Calculated properties

Crystal & System & Theory & Remark & Result \\
\hline
a-InGaZnO4 at a low density of 5.53 g/cm³ & O atom (bonded to 1 In and 3 Zn; 3.59 Å from the defect) at interstitial H (charge -1; as a hydroxyl; nearest metals Zn at 2.5 Å, Zn at 2.5 Å, Zn at 2.7 Å, Zn at 3.2 Å and Zn at 3.6 Å) & LAK on r2SCAN geometries & such values missed their lab check; a learned potential made the glass; it may ionize in a larger cell; metals trap two of the electrons, and in HSE06 such forms are almost never as stable as charge +1; includes a lasting rearrangement of the glass & C_Q(¹⁷O) -1.13 MHz \\
amorphous indium gallium zinc oxide with an atomic ratio of In:Ga:Zn = 10:1:1 & O atom (bonded to 4 In; 2.88 Å from the defect) at an O vacancy holding one H (charge -1; as H on metal; the missing O was bonded to 4 In; nearest metals In at 2.2 Å, In at 2.2 Å, In at 2.2 Å, In at 2.3 Å and In at 3.6 Å) & r2SCAN & such values missed their lab check; a learned potential made the glass; it may ionize in a larger cell; metals trap two of the electrons, and in HSE06 such forms are almost never as stable as charge +1 & C_Q(¹⁷O) -0.64 MHz; quadrupolar asymmetry parameter ηQ 0.85 \\
amorphous indium gallium zinc oxide with an atomic ratio of In:Ga:Zn = 4:2:3 & O atom (bonded to 2 In and 2 Ga; 3.34 Å from the defect) at interstitial H (charge +1; as a hydroxyl; nearest metals Zn at 2.3 Å, Zn at 2.4 Å, In at 2.7 Å, In at 2.8 Å and Ga at 2.9 Å) & HSE06 on r2SCAN geometries & such values missed their lab check; a learned potential made the glass; the structure isn't a minimum in HSE06; includes a lasting rearrangement of the glass & C_Q(¹⁷O) -2.15 MHz \\
amorphous indium gallium zinc oxide with an atomic ratio of In:Ga:Zn = 1:2:1 & O atom (bonded to 1 In, 2 Ga and 1 Zn at 1.85 to 2.44 Å), quenched structure 2, no defects & HSE06 on r2SCAN geometries & such values missed their lab check; a learned potential made the glass & C_Q(¹⁷O) -3.48 MHz \\
amorphous indium gallium zinc oxide with an atomic ratio of In:Ga:Zn = 5:1:6 & O atom (bonded to 2 In and 2 Zn; 3.87 Å from the defect) at interstitial H (charge +1; as a hydroxyl; nearest metals Zn at 2.6 Å, In at 2.7 Å, In at 2.7 Å, In at 2.9 Å and Zn at 2.9 Å) & LAK on r2SCAN geometries & such values missed their lab check; a learned potential made the glass & C_Q(¹⁷O) 2.62 MHz \\
indium zinc oxide (amorphous, 1 In per 5 Zn) & O atom (bonded to 5 Zn at 2.01 to 2.13 Å), quenched structure 1, no defects & r2SCAN & such values missed their lab check; a learned potential made the glass & C_Q(¹⁷O) -1.85 MHz; quadrupolar asymmetry parameter ηQ 0.27 \\
amorphous indium gallium zinc oxide with an atomic ratio of In:Ga:Zn = 3:1:2 & O atom (bonded to 2 In and 2 Zn; 3.04 Å from the defect) at interstitial H (charge -1; as H on metal; nearest metals In at 1.8 Å, Zn at 1.8 Å, In at 2.8 Å, Zn at 2.8 Å and Zn at 3.0 Å) & LAK on r2SCAN geometries & such values missed their lab check; a learned potential made the glass; usually not the lowest form at this charge; includes a lasting rearrangement of the glass & C_Q(¹⁷O) -2.26 MHz \\
indium zinc oxide (amorphous, 1 In per 1 Zn) & O atom (bonded to 1 In and 2 Zn; 3.63 Å from the defect) at an O vacancy (charge +2; the missing O was bonded to 1 In and 3 Zn; nearest metals Zn at 1.9 Å, In at 2.1 Å, Zn at 2.2 Å, Zn at 3.1 Å and Zn at 3.2 Å) & LAK on r2SCAN geometries & such values missed their lab check; a learned potential made the glass & C_Q(¹⁷O) 3.37 MHz \\